First-principles data

r2SCAN+rVV10 predicts that Na$_{6}$TlBr$_{8}$ (Fm-3m, #225) has a ΔH$_{f}$ of -1.6 eV per atom.